DFT results

MgRhPt2B (magnesium rhodium platinum boride) (No. 123)
functional: r²SCAN
imaginary part of the interband dielectric function at 3 eV: 10
imaginary part of the interband dielectric function at 5 eV: 5.7

Sc4CBi2N (P-3m1)
functional: r²SCAN
imaginary part of the interband dielectric function at 0.5 eV: 41
imaginary part of the interband dielectric function at 0.75 eV: 40
imaginary part of the interband dielectric function at 1 eV: 33
imaginary part of the interband dielectric function at 1.25 eV: 25
imaginary part of the interband dielectric function at 1.5 eV: 14
imaginary part of the interband dielectric function at 2 eV: 12

Ba3Pd4Zn7 intermetallic (No. 12)
functional: r²SCAN
imaginary part of the interband dielectric function at 3 eV: 7.3
imaginary part of the interband dielectric function at 5 eV: 3.9

Sr2Pt6Ge3 (strontium platinum germanide) (No. 189)
functional: r²SCAN
imaginary part of the interband dielectric function at 3 eV: 15
imaginary part of the interband dielectric function at 5 eV: 5.1